{"compound": "AcAlO₃", "space_group": "Pm3̄m, No. 221", "system": "start: r²SCAN", "method": "GW (G0W0@r²SCAN)", "theoretical band-gap energy [eV]": 6.24}
{"compound": "Al₃O₃(PO₄)", "space_group": "R3m, No. 160", "system": "temperature: 300, mass of: Al, mass: 138.9", "method": "Boltzmann equation in the hybrid HSE06, with Al's mass set to 138.9", "⟨κ_l⟩ (300 K, BTE, HSE06, one element assigned a different mass) [W/m·K]": 12.04, "κ_L along the highest-κ_L direction with one element's mass modified (BTE, HSE06, 300 K) [W/m·K]": 12.24, "smallest eigenvalue of κ_lat (HSE06, phonon BTE, T = 300 K, one element's mass altered) [W/m·K]": 11.64, "ratio of maximum to minimum directional lattice thermal conductivity at room temperature from the Boltzmann transport equation with HSE06 and a modified atomic mass for one element": 1.05, "mean lattice thermal conductivity κ_l at room temperature from HSE06 Boltzmann transport, with all elements monoisotopic and one assigned a different mass [W/m·K]": 12.05, "mean relative phonon linewidth at room temperature (BTE, HSE06, one element's mass changed) [%]": 1.34}